Calculated properties

At the HSE06 level, TlNbO3 (thallium niobate) (space group Fd-3m) shows a calculated min. direct gap of 2.02 eV and a calculated band gap in the presence of spin-orbit coupling of 0.98 eV.
At the AMSET (r2SCAN's bands fitted to HSE06's, with spin-orbit coupling) level, InSi2SCl (space group P3m1) (temperature: 300, bands: hse06, carriers: electrons, doping: 19) shows an AMSET thermopower at n = 10¹⁹ cm⁻³ and T = 300 K of -167 μV K⁻¹, an AMSET-calculated power factor (PF) at 300 K, maximised over electron concentration of 7.5 μW/(cm K²) and a peak dimensionless figure of merit for electron carriers at 300 K with an assumed phonon thermal conductivity κ_ph of 0.19.
According to r2SCAN, CaPtCd2 (space group Pnma) has a volume per atom of 22 Å3/atom.
At the r2SCAN+rVV10 level, LuAgTe2 (space group P3m1) shows a volume per atom of 30 Å3/atom.
At the r2SCAN level, CsGa(SeO3)2 (space group R-3m) shows an E_f of -1.4 eV/atom.
At the an independent-particle absorption spectrum (r2SCAN+rVV10, shifted to HSE06's gap) level, B2S3 (boron sulfide) (space group P-6c2) shows a refractive-index anisotropy at 589 nm of 0.751, a RI at 589 nm of 2.31 and a calculated absorption onset relative to the band gap of 0.00 eV.
At the HSE06 level, Rb2Pd3S4 (space group Fddd) shows a calculated VBM–CBM gap of 2.3 eV.
According to r2SCAN+rVV10, RbTlTeO3 (space group P21/c) has a ρ of 6.22 g cm⁻³ and an E_coh of 3.69 eV/atom.